DFT results

Compound & Case & Theory & Remark & Length of its H-Cl bond to the surface or its ligands (before the kick) [Å] & Bader charge on the kicked H atom before the kick [e] & Average QTAIM charge of the Cl atoms directly bonded to it before the impulse [e] \\
\hline
reconstructed amorphous SiO₂ with free OH, plus 2.8 HCl per nm² & recoil ejection of H from the surface, kick along the outward normal to the H atom and not to its ligands, which has 1 H-Cl bond to the surface or its ligands and lies 0.90 Å below the highest atom, 1.45 nm² cell at 0 K & r2SCAN meta-GGA & a learned potential made the glass & 1.36 & 0.48 & -0.52 \\